Simulation summary

PBEsol ΔSCF on r2SCAN+rVV10 geometries gives a surface Mo atom (bonded to 10 Mo, and to C of the adsorbate; 0.1 Å above the adsorbate-free surface's top heavy atom; one of 2 alike) beside intact adsorbed 3-hexyne on bare Mo(110) (coverage 0.89 per nm²) (remark: its lab check passed, but had no case like this) a core-level Mo 3d5/2 binding energy (from the Fermi level, calibrated to one measured line) of 227.84 eV and a core-level Mo 3d5/2 binding-energy shift (relative to the substrate's own line) of -0.06 eV.